Simulation summary

PBE+SOC predicts that NaCsTe (space group P4/nmm) has a softest optical mode frequency at q = 0 (negative if unstable) of -76.92 cm^-1.
PET-MAD-S 1.6 (machine-learned potential) gives CuAsF4 (space group Cmmm) a softest optical mode frequency at q = 0 (negative if unstable) of -299.1 cm^-1.
PET-MAD-S 1.6 (machine-learned potential) predicts that SnPb2S3 (space group Immm) has a softest optical mode frequency at q = 0 (negative if unstable) of -122.8 cm^-1.
DFT (PBEsol) gives SiGe3C4 (space group P-43m) (-3% biaxial strain in the (111) plane) a softest optical mode frequency at q = 0 (negative if unstable) of 210.3 cm^-1, a one-third of the trace of the high-frequency dielectric tensor of 7.587 and a polarization-averaged long-wavelength refractive index of 2.755.
SevenNet-0 (machine-learned potential) predicts that Co₄GePb (space group P6̄m2) has a softest optical mode frequency at q = 0 (negative if unstable) of -99.77 cm^-1.
DFT (PBE) gives TiSi (space group Cmmm) (ε_biax = +1.2% in the (100) plane) a softest optical mode frequency at q = 0 (negative if unstable) of 96.20 cm^-1.
DFT (PBE) gives trigonal Te a softest optical mode frequency at q = 0 (negative if unstable) of 81.36 cm^-1.
SevenNet-0 (machine-learned potential) gives orthorhombic InS (remark: doubtful: it relaxed to a cell whose proportions differ from the given one's by over 8%) a softest optical mode frequency at q = 0 (negative if unstable) of 28.19 cm^-1.
DFT-LDA gives CuAu-ordered Ga₀.₅Al₀.₅As a softest optical mode frequency at q = 0 (negative if unstable) of 82.29 cm^-1.
PET-OMAD-S (machine-learned potential) gives TiTaRe2 (space group Pmmm) a softest optical mode frequency at q = 0 (negative if unstable) of 104.8 cm^-1.
PBE+D3 predicts that Na2O (space group Pn-3m) has a softest optical mode frequency at q = 0 (negative if unstable) of -62.09 cm^-1.
PET-OMat-S (machine-learned potential) predicts that Ga₂InP₂Sb (space group Imm2) has a softest optical mode frequency at q = 0 (negative if unstable) of 52.94 cm^-1.
PET-OMat-S (machine-learned potential) predicts that Sc₂YN₃ (space group Cmcm) (-2.25% [010] uniaxial strain, lateral dimensions fixed) has a softest optical mode frequency at q = 0 (negative if unstable) of 114.0 cm^-1.
DFT (PBEsol) predicts that Zn2SSe (space group P-4m2) has a softest optical mode frequency at q = 0 (negative if unstable) of 69.76 cm^-1 and a one-third of the trace of the high-frequency dielectric tensor of 6.713.
PET-OMAD-S+D3(BJ) (machine-learned potential) gives ordered Ge₀.₂Si₀.₈C (space group R3m) a softest optical mode frequency at q = 0 (negative if unstable) of 128.9 cm^-1.
GFN1-xTB (tight binding) predicts that ZrMo₃S₈ (space group P6̄m2) (remark: doubtful: it relaxed to a cell whose proportions differ from the given one's by over 8%) has a softest optical mode frequency at q = 0 (negative if unstable) of 14.47 cm^-1.
DFT (PBEsol) predicts that ordered Hf₀.₅Ti₀.₅N (space group P4/mmm) (at p = 2 GPa) has a softest optical mode frequency at q = 0 (negative if unstable) of 209.2 cm^-1.
EAM (force field) predicts that L10 NiFe (space group P4/mmm) (at 5 GPa) has a softest optical mode frequency at q = 0 (negative if unstable) of 394.5 cm^-1.
DFT-LDA gives pyrite-type MgTe₂ ((111) biaxial strain, ε_∥ = +1.5%, ε_⊥ = 0) a softest optical mode frequency at q = 0 (negative if unstable) of 52.01 cm^-1.
PET-MAD-S 1.6 (machine-learned potential) predicts that AlIn₂GaAs₂Bi₂ (space group Pmm2) has a softest optical mode frequency at q = 0 (negative if unstable) of 36.17 cm^-1.
DFT (PBE) predicts that ZnMg₂O₃ (space group P6̄m2) (ε_[11̄00] = +1.2%, uniaxial) has a softest optical mode frequency at q = 0 (negative if unstable) of 101.3 cm^-1, a one-third of the trace of the high-frequency dielectric tensor of 3.548 and a polarization-averaged long-wavelength refractive index of 1.884.
DFT (PBEsol) gives TiNi₄SiO₈ (space group F4̄3m) (fixed Ni₄TiGeO₈ cell) a softest optical mode frequency at q = 0 (negative if unstable) of 145.1 cm^-1.
SevenNet-l3i5+D3(BJ) (machine-learned potential) gives Ga4TeSeS2 (space group P3m1) a softest optical mode frequency at q = 0 (negative if unstable) of 14.60 cm^-1.
DFT (PBEsol) gives InCd₂YO₅ (space group P6₃/mmc) a softest optical mode frequency at q = 0 (negative if unstable) of 19.88 cm^-1.
PET-MAD-S 1.6 (machine-learned potential) predicts that TlRbF₄ (space group P4/mbm) has a softest optical mode frequency at q = 0 (negative if unstable) of -105.1 cm^-1.
PET-OMAD-S (machine-learned potential) predicts that Ti₄B₃C (space group Pm) has a softest optical mode frequency at q = 0 (negative if unstable) of 260.4 cm^-1.
r2SCAN meta-GGA predicts that a 2D form of BiTeI (+2% in-plane biaxial strain) has a softest optical mode frequency at q = 0 (negative if unstable) of 57.51 cm^-1.
GFN1-xTB (tight binding) gives Al4As3Sb (space group R3m) (-1% biaxial strain in the (0001) plane) a softest optical mode frequency at q = 0 (negative if unstable) of -29.04 cm^-1.
r2SCAN meta-GGA predicts that YH₂ (space group Fm3̄m) (fixed LaH₂ cell) has a softest optical mode frequency at q = 0 (negative if unstable) of 599.1 cm^-1.
DFT (PBE) predicts that cubic WO₃ has a softest optical mode frequency at q = 0 (negative if unstable) of -276.1 cm^-1.
DFT (PBEsol) gives TiO2-II (space group Pbcn) a softest optical mode frequency at q = 0 (negative if unstable) of 147.0 cm^-1, a one-third of the trace of the high-frequency dielectric tensor of 7.510 and a polarization-averaged long-wavelength refractive index of 2.740. As measured, TiO2 (anatase, I41/amd) has a refractive index of 2.554 (at 589 nm). As measured, TiO2 (rutile, P42/mnm) has an electronic permittivity of 7.
SevenNet-0 (machine-learned potential) predicts that Nb₂TaCs₃O₉ (space group Cmmm) has a softest optical mode frequency at q = 0 (negative if unstable) of -314.2 cm^-1.